Calculated properties

We ran HSE06 on AgLa₈Sn₂ (space group C2/m) (remark: doubtful: it includes the strain energy of another functional's geometry) and found that its formation energy per atom is -0.42 eV per atom.